Computed values

tetragonal SrPb2SnTe4 (space group P4/mmm, no. 123)
functional: r2SCAN+rVV10
hole effective mass (harmonic mean over directions): 0.157 m₀